DFT results

When Bi12SnO20 [I23, No. 197] (under uniaxial strain of -1.2% in the [111] direction) is calculated with r²SCAN, the lattice constant a is 10.25 Å, the density is 9.100 g/cm³, the mean distance to the nearest neighbour is 2.077 Å, the shortest distance from O to its first shell of neighbours is 1.962 Å, the longest distance from O to its first shell of neighbours is 2.240 Å and the mean transverse strain is 0.385 %.

We ran HSE06 on SrCa3N4H2 [P1, No. 1] and found that its volume is 15.5 Å³ per atom.

When TlIn3H4Se4 [P1, No. 1] is calculated with r2SCAN+D3(BJ), the density is 4.832 g/cm³, the mean distance to the nearest neighbour is 2.008 Å, the lattice constant a is 4.050 Å, the lattice constant b is 7.018 Å, the lattice constant c is 11.20 Å and the mean distance from the Se site to its first shell of neighbours is 2.699 Å.

Experiment gives unstrained Fe3Si (Cu2MnAl type, Fm-3m) an ordered moment of 2.15 μB (for Fe, Fe II site). We ran HSE06 on Fe3Si [Fm-3m] (-2.4% uniaxial strain along [110]) and found that its density of states within about 0.2 eV of the Fermi level is 0.241 states/eV per atom, its spin polarisation near the Fermi level is -1.80 % and its largest spin moment on one atom is 2.940 μB.